zircon-type ScVO4 (space group I41/amd), -3.6% uniaxial strain along [001] by r2SCAN => strong-absorption edge at α = 10 × 10⁴ cm⁻¹ 4.013 eV, R at 589 nm 16.68 %, n(589 nm) 2.380, extinction coefficient at 589 nm 0.000, n(193 nm) 2.489, extinction coefficient at 193 nm 1.503